Computed values

r²SCAN+rVV10 gives orthorhombic CsLaCdTe3 (#63) a BTE-calculated LTC along the a axis at room temperature using r2SCAN of 1.33 W m⁻¹ K⁻¹, a b-axis lattice thermal conductivity at room temperature from the Boltzmann transport equation with r2SCAN of 0.38 W m⁻¹ K⁻¹, a κ_ph ∥ c (300 K, BTE, r2SCAN) of 0.84 W m⁻¹ K⁻¹, a phonon MFP at 50% of cumulative κ_L at room temperature from the Boltzmann transport equation with r2SCAN of 13.2 nm, an isotopically pure average lattice thermal conductivity at room temperature (r2SCAN, BTE) of 0.85 W m⁻¹ K⁻¹ and a four-phonon scattering rate of heat-carrying phonons normalized to their total rate at room temperature (Boltzmann equation, r2SCAN functional) of 14.3 %.
DFT (r2SCAN) predicts that La2Sn2O7 (Fd-3m) has a BTE-calculated LTC along the a axis at room temperature using r2SCAN of 7.15 W m⁻¹ K⁻¹, a b-axis lattice thermal conductivity at room temperature from the Boltzmann transport equation with r2SCAN of 7.15 W m⁻¹ K⁻¹, a κ_ph ∥ c (300 K, BTE, r2SCAN) of 7.15 W m⁻¹ K⁻¹, a phonon MFP at 50% of cumulative κ_L at room temperature from the Boltzmann transport equation with r2SCAN of 125.5 nm, an isotopically pure average lattice thermal conductivity at room temperature (r2SCAN, BTE) of 7.17 W m⁻¹ K⁻¹ and a four-phonon scattering rate of heat-carrying phonons normalized to their total rate at room temperature (Boltzmann equation, r2SCAN functional) of 6.0 %.
DFT (r2SCAN) gives rhombohedral Sc3CrO6 (#148) (remark: without scattering by spins) a BTE-calculated LTC along the a axis at room temperature using r2SCAN of 19.52 W m⁻¹ K⁻¹, a b-axis lattice thermal conductivity at room temperature from the Boltzmann transport equation with r2SCAN of 19.52 W m⁻¹ K⁻¹, a κ_ph ∥ c (300 K, BTE, r2SCAN) of 17.34 W m⁻¹ K⁻¹, an isotopically pure average lattice thermal conductivity at room temperature (r2SCAN, BTE) of 18.82 W m⁻¹ K⁻¹ and a maximum directional lattice thermal conductivity at room temperature from the Boltzmann transport equation with r2SCAN of 19.52 W m⁻¹ K⁻¹.
DFT (r2SCAN) predicts that KTiPSe5 (C2/m) has a BTE-calculated LTC along the a axis at room temperature using r2SCAN of 0.37 W m⁻¹ K⁻¹, a b-axis lattice thermal conductivity at room temperature from the Boltzmann transport equation with r2SCAN of 0.90 W m⁻¹ K⁻¹, a κ_ph ∥ c (300 K, BTE, r2SCAN) of 0.37 W m⁻¹ K⁻¹, a phonon MFP at 50% of cumulative κ_L at room temperature from the Boltzmann transport equation with r2SCAN of 14.9 nm, an isotopically pure average lattice thermal conductivity at room temperature (r2SCAN, BTE) of 0.56 W m⁻¹ K⁻¹ and a four-phonon scattering rate of heat-carrying phonons normalized to their total rate at room temperature (Boltzmann equation, r2SCAN functional) of 21.0 %.
DFT (r2SCAN) predicts that tetragonal ZnBe3O4 (#121) has a BTE-calculated LTC along the a axis at room temperature using r2SCAN of 39.14 W m⁻¹ K⁻¹, a b-axis lattice thermal conductivity at room temperature from the Boltzmann transport equation with r2SCAN of 39.14 W m⁻¹ K⁻¹, a κ_ph ∥ c (300 K, BTE, r2SCAN) of 41.07 W m⁻¹ K⁻¹, a phonon MFP at 50% of cumulative κ_L at room temperature from the Boltzmann transport equation with r2SCAN of 141.4 nm, an isotopically pure average lattice thermal conductivity at room temperature (r2SCAN, BTE) of 41.89 W m⁻¹ K⁻¹ and a four-phonon scattering rate of heat-carrying phonons normalized to their total rate at room temperature (Boltzmann equation, r2SCAN functional) of 3.0 %.
DFT (r2SCAN) gives monoclinic Cu2CdGeSeS3 (#8) a BTE-calculated LTC along the a axis at room temperature using r2SCAN of 4.74 W m⁻¹ K⁻¹, a b-axis lattice thermal conductivity at room temperature from the Boltzmann transport equation with r2SCAN of 4.43 W m⁻¹ K⁻¹, a κ_ph ∥ c (300 K, BTE, r2SCAN) of 3.90 W m⁻¹ K⁻¹, a phonon MFP at 50% of cumulative κ_L at room temperature from the Boltzmann transport equation with r2SCAN of 127.3 nm, an isotopically pure average lattice thermal conductivity at room temperature (r2SCAN, BTE) of 4.20 W m⁻¹ K⁻¹ and a four-phonon scattering rate of heat-carrying phonons normalized to their total rate at room temperature (Boltzmann equation, r2SCAN functional) of 15.7 %.
DFT (r2SCAN) gives orthorhombic NaTaO3 (Pnma) a BTE-calculated LTC along the a axis at room temperature using r2SCAN of 4.62 W m⁻¹ K⁻¹, a b-axis lattice thermal conductivity at room temperature from the Boltzmann transport equation with r2SCAN of 4.28 W m⁻¹ K⁻¹, a κ_ph ∥ c (300 K, BTE, r2SCAN) of 4.66 W m⁻¹ K⁻¹, a phonon MFP at 50% of cumulative κ_L at room temperature from the Boltzmann transport equation with r2SCAN of 7.4 nm, an isotopically pure average lattice thermal conductivity at room temperature (r2SCAN, BTE) of 4.53 W m⁻¹ K⁻¹ and a four-phonon scattering rate of heat-carrying phonons normalized to their total rate at room temperature (Boltzmann equation, r2SCAN functional) of 14.2 %.
DFT (r2SCAN) predicts that rhombohedral Ca3TeO6 (#148) has a BTE-calculated LTC along the a axis at room temperature using r2SCAN of 9.16 W m⁻¹ K⁻¹, a b-axis lattice thermal conductivity at room temperature from the Boltzmann transport equation with r2SCAN of 9.16 W m⁻¹ K⁻¹, a κ_ph ∥ c (300 K, BTE, r2SCAN) of 8.47 W m⁻¹ K⁻¹, a phonon MFP at 50% of cumulative κ_L at room temperature from the Boltzmann transport equation with r2SCAN of 61.3 nm, an isotopically pure average lattice thermal conductivity at room temperature (r2SCAN, BTE) of 9.01 W m⁻¹ K⁻¹ and a four-phonon scattering rate of heat-carrying phonons normalized to their total rate at room temperature (Boltzmann equation, r2SCAN functional) of 2.8 %.
r²SCAN+D4 predicts that orthorhombic Si2Te (#63) (remark: without scattering by electrons) has a BTE-calculated LTC along the a axis at room temperature using r2SCAN of 26.61 W m⁻¹ K⁻¹, a b-axis lattice thermal conductivity at room temperature from the Boltzmann transport equation with r2SCAN of 1.15 W m⁻¹ K⁻¹, a κ_ph ∥ c (300 K, BTE, r2SCAN) of 19.06 W m⁻¹ K⁻¹, an isotopically pure average lattice thermal conductivity at room temperature (r2SCAN, BTE) of 16.96 W m⁻¹ K⁻¹ and a maximum directional lattice thermal conductivity at room temperature from the Boltzmann transport equation with r2SCAN of 26.61 W m⁻¹ K⁻¹.
DFT (r2SCAN) gives orthorhombic Ca2PtO4 (#65) a BTE-calculated LTC along the a axis at room temperature using r2SCAN of 14.25 W m⁻¹ K⁻¹, a b-axis lattice thermal conductivity at room temperature from the Boltzmann transport equation with r2SCAN of 12.87 W m⁻¹ K⁻¹, a κ_ph ∥ c (300 K, BTE, r2SCAN) of 42.84 W m⁻¹ K⁻¹, a phonon MFP at 50% of cumulative κ_L at room temperature from the Boltzmann transport equation with r2SCAN of 54.8 nm, an isotopically pure average lattice thermal conductivity at room temperature (r2SCAN, BTE) of 23.67 W m⁻¹ K⁻¹ and a four-phonon scattering rate of heat-carrying phonons normalized to their total rate at room temperature (Boltzmann equation, r2SCAN functional) of 5.0 %.
r²SCAN+rVV10 gives trigonal BaBi2O6 (#162) a BTE-calculated LTC along the a axis at room temperature using r2SCAN of 4.89 W m⁻¹ K⁻¹, a b-axis lattice thermal conductivity at room temperature from the Boltzmann transport equation with r2SCAN of 4.89 W m⁻¹ K⁻¹, a κ_ph ∥ c (300 K, BTE, r2SCAN) of 2.80 W m⁻¹ K⁻¹, a phonon MFP at 50% of cumulative κ_L at room temperature from the Boltzmann transport equation with r2SCAN of 20.4 nm, an isotopically pure average lattice thermal conductivity at room temperature (r2SCAN, BTE) of 4.20 W m⁻¹ K⁻¹ and a four-phonon scattering rate of heat-carrying phonons normalized to their total rate at room temperature (Boltzmann equation, r2SCAN functional) of 6.2 %.
DFT (r2SCAN) gives BaCdS2 (Pnma) a BTE-calculated LTC along the a axis at room temperature using r2SCAN of 0.92 W m⁻¹ K⁻¹, a b-axis lattice thermal conductivity at room temperature from the Boltzmann transport equation with r2SCAN of 1.65 W m⁻¹ K⁻¹, a κ_ph ∥ c (300 K, BTE, r2SCAN) of 1.02 W m⁻¹ K⁻¹, a phonon MFP at 50% of cumulative κ_L at room temperature from the Boltzmann transport equation with r2SCAN of 9.2 nm, an isotopically pure average lattice thermal conductivity at room temperature (r2SCAN, BTE) of 1.20 W m⁻¹ K⁻¹ and a four-phonon scattering rate of heat-carrying phonons normalized to their total rate at room temperature (Boltzmann equation, r2SCAN functional) of 9.6 %.